DFT results

trigonal ZnHfN$_{2}$ in P3m1 (carriers: electrons) was studied in PBEsol, with the gap widened to HSE06's, where its ε$_{∞}$ (scissor-corrected to the HSE06 gap) equals 7.1 and its static dielectric constant ε$_{0}$ with a scissor correction to the HSE06 gap equals 39.8.